rMS-RPBEl predicts that LaCu2BiO2Se2 (No. 99) ((100) biaxial strain, ε = +1.5%) (remark: doubtful: the cell may not be fully relaxed) has a total energy per atom referenced to zero strain of 3.126 meV atom⁻¹ and an average in-plane stress (tensile positive) of 1.992 GPa.

GFN1-xTB (tight binding) gives Ge (No. 96) (under +2.25% shear between [110] and [001]) a total energy per atom referenced to zero strain of 1.355 meV atom⁻¹ and a τ of 0.862 GPa.

LDA predicts that Sn2PtSe6 (P-31m) (+1.5% biaxial strain in the (0001) plane) has a total energy per atom referenced to zero strain of 3.895 meV atom⁻¹ and an average in-plane stress (tensile positive) of 1.756 GPa.

r2SCAN gives rock-salt InSe (Fm-3m) (+0.75% biaxial strain in the (001) plane) (remark: doubtful: the k-mesh, or the interpolation on it, may be too coarse) a total energy per atom referenced to zero strain of 0.671 meV atom⁻¹ and an average in-plane stress (tensile positive) of 0.593 GPa.

r2SCAN+D4 predicts that Cd3Zn4Se7 (R3m) (+2% biaxial strain in the (0001) plane) has a total energy per atom referenced to zero strain of 6.318 meV atom⁻¹ and an average in-plane stress (tensile positive) of 1.981 GPa.

SevenNet-0+D3(BJ) (machine-learned potential) predicts that cubic CsCdCl3 (ε_biax = +4.5% in the (001) plane, all other strains zero) has a total energy per atom referenced to zero strain of 25.63 meV atom⁻¹ and an average in-plane stress (tensile positive) of 2.757 GPa.

GFN1-xTB (tight binding) gives rock-salt InN (Fm-3m) (-1.6% biaxial strain in the (110) plane) a total energy per atom referenced to zero strain of 5.291 meV atom⁻¹ and an average in-plane stress (tensile positive) of -4.006 GPa.

PBEsol gives SrSb2SnO6 (No. 146) (under uniaxial strain of +3% in the [0001] direction) a total energy per atom referenced to zero strain of 0.959 meV atom⁻¹ and an applied uniaxial stress (σ > 0 for tension) of 0.620 GPa.